Q: What does r2SCAN meta-GGA give for an O atom (bonded to 3 Ga; 3.69 Å from the defect) at interstitial H (charge +1; as a hydroxyl; nearest metals Ga at 2.3 Å, Ga at 2.4 Å, Ga at 2.4 Å, Ga at 2.5 Å and Ga at 2.9 Å) in amorphous Ga2O3 (remark: such values missed their lab check; a learned potential made the glass)?
A: The ¹⁷O quadrupolar coupling constant C_Q is 5.73 MHz and the asymmetry parameter of the nuclear quadrupole interaction is 0.60.

Task: estimate the r2SCAN meta-GGA result for an O atom (bonded to 1 In and 3 Zn; 3.10 Å from the defect) at interstitial H (charge +1; as a hydroxyl; nearest metals Zn at 2.3 Å, Zn at 2.4 Å, Zn at 2.5 Å, Zn at 2.8 Å and In at 3.3 Å) in a-In-Zn-O (cation ratio In:Zn = 1:3) (remark: such values missed their lab check; a learned potential made the glass; includes a lasting rearrangement of the glass).
Answer: ¹⁷O quadrupolar coupling constant C_Q 2.34 MHz and asymmetry parameter of the nuclear quadrupole interaction 0.30

Q: What does LAK on r²SCAN geometries give for an O atom (bonded to 4 Zn at 1.92 to 2.00 Å) (the higher in coupling of 2 such) in a-Ga-Zn-O (cation ratio Ga:Zn = 1:5) (pristine structure from quench run 7) (remark: such values missed their lab check; a learned potential made the glass)?
A: The ¹⁷O quadrupolar coupling constant C_Q is 3.93 MHz.

Task: estimate the HSE06 on r²SCAN geometries result for an O atom (bonded to 1 In and 2 Ga; to 2 In and 2 Ga without the defect; 2.50 Å from the defect) at an O vacancy holding one H (charge -1; as H on metal; the missing O was bonded to 1 In and 3 Zn; nearest metals In at 1.6 Å, Zn at 2.0 Å, Zn at 2.0 Å, Zn at 2.2 Å and Zn at 3.1 Å) in amorphous In-Ga-Zn oxide (In:Ga:Zn = 2:1:3) (remark: such values missed their lab check; a learned potential made the glass; it may ionize in a larger cell; metals trap two of the electrons, and in HSE06 such forms are almost never as stable as charge +1; the sign means little, as η is near 1).
Answer: ¹⁷O quadrupolar coupling constant C_Q -4.36 MHz

Q: What does LAK on r²SCAN geometries give for an O atom (bonded to 3 Ga; 3.13 Å from the defect) at an O vacancy (charge 0; the missing O was bonded to 3 Ga; nearest metals Ga at 1.5 Å, Ga at 2.0 Å, Ga at 2.1 Å, In at 3.5 Å and Ga at 3.7 Å) in amorphous In-Ga oxide (In:Ga = 1:5) (remark: such values missed their lab check; a learned potential made the glass)?
A: The ¹⁷O quadrupolar coupling constant C_Q is 5.13 MHz.

Q: What does r2SCAN meta-GGA give for an O atom (neighbours Zn at 1.97 Å (which has 4 O), In at 2.10 Å (5 O), In at 2.10 Å (5 O), In at 2.38 Å (4 O); 2.32 Å from the defect) at an O vacancy holding two H (charge 0; as two H on metals; the missing O was bonded to 3 In; nearest metals In at 2.1 Å, In at 2.2 Å, In at 2.2 Å, In at 3.0 Å and In at 3.4 Å) in amorphous mixed oxide of indium, gallium and zinc in the atomic proportions 4:1:1 (remark: such values missed their lab check; a learned potential made the glass)?
A: The ¹⁷O quadrupolar coupling constant C_Q is 3.23 MHz and the asymmetry parameter of the nuclear quadrupole interaction is 0.62.

Q: What does r2SCAN meta-GGA give for an O atom (neighbours In at 2.15 Å (which has 6 O), In at 2.16 Å (5 O), In at 2.18 Å (6 O), In at 2.31 Å (5 O); 2.44 Å from the defect) at an O vacancy holding one H (charge +1; as H on metal; the missing O was bonded to 4 In; nearest metals In at 2.1 Å, In at 2.2 Å, In at 2.2 Å, In at 2.4 Å and In at 3.8 Å) in amorphous In-Zn oxide (In:Zn = 5:1) (remark: such values missed their lab check; a learned potential made the glass; includes a lasting rearrangement of the glass)?
A: The ¹⁷O quadrupolar coupling constant C_Q is 2.30 MHz and the asymmetry parameter of the nuclear quadrupole interaction is 0.33.

Q: What does r2SCAN meta-GGA give for an O atom (bonded to 4 Ga; 3.25 Å from the defect) at an O vacancy holding one H (charge +1; as H on metal; the missing O was bonded to 1 In and 2 Ga; nearest metals Ga at 1.9 Å, In at 2.2 Å, Ga at 2.3 Å, Ga at 3.1 Å and Ga at 3.7 Å) in a-In-Ga-O (cation ratio In:Ga = 1:2) (remark: such values missed their lab check; a learned potential made the glass)?
A: The ¹⁷O quadrupolar coupling constant C_Q is 2.80 MHz and the asymmetry parameter of the nuclear quadrupole interaction is 0.71.

Q: What does HSE06 on r²SCAN geometries give for an O atom (neighbours Zn at 1.90 Å (which has 4 O), Zn at 1.91 Å (4 O), Zn at 1.92 Å (4 O); 2.16 Å from the defect) at an O vacancy (charge 0; the missing O was bonded to 2 In and 2 Zn; nearest metals Zn at 2.1 Å, Zn at 2.2 Å, In at 2.3 Å, In at 2.6 Å and Zn at 3.3 Å) in amorphous In-Zn oxide (In:Zn = 1:2) (remark: such values missed their lab check; a learned potential made the glass)?
A: The ¹⁷O quadrupolar coupling constant C_Q is 4.81 MHz and the asymmetry parameter of the nuclear quadrupole interaction is 0.21.

Task: estimate the HSE06 on r²SCAN geometries result for an O atom (bonded to 2 In, 1 Ga and 1 Zn; 3.40 Å from the defect) at an O vacancy (charge 0; the missing O was bonded to 1 In and 2 Zn; nearest metals Zn at 1.8 Å, In at 1.8 Å, Zn at 1.8 Å, In at 3.4 Å and In at 3.4 Å) in amorphous mixed oxide of indium, gallium and zinc in the atomic proportions 1:3:2 (remark: such values missed their lab check; a learned potential made the glass).
Answer: ¹⁷O quadrupolar coupling constant C_Q -2.46 MHz

Task: estimate the LAK on r²SCAN geometries result for an O atom (bonded to 1 Ga and 2 Zn; 2.92 Å from the defect) at an O vacancy holding one H (charge +1; as H on metal; the missing O was bonded to 1 Ga and 2 Zn; nearest metals Ga at 1.9 Å, Zn at 1.9 Å, Zn at 2.5 Å, Ga at 3.3 Å and Zn at 3.4 Å) in amorphous mixed oxide of indium, gallium and zinc in the atomic proportions 1:1:2 (remark: such values missed their lab check; a learned potential made the glass).
Answer: ¹⁷O quadrupolar coupling constant C_Q 3.69 MHz

Task: estimate the LAK on r²SCAN geometries result for an O atom (bonded to 3 Ga; 3.05 Å from the defect) at an O vacancy with one H 2.6 Å away (charge -1; as H on metal; the missing O was bonded to 2 In and 1 Ga; the metals nearest to the vacant site are Ga at 1.6 Å, In at 1.9 Å, In at 2.0 Å, Ga at 3.6 Å and In at 3.7 Å) in a-In-Ga-O (cation ratio In:Ga = 1:1) (remark: such values missed their lab check; a learned potential made the glass; metals trap two of the electrons, and in HSE06 such forms are almost never as stable as charge +1).
Answer: ¹⁷O quadrupolar coupling constant C_Q 6.14 MHz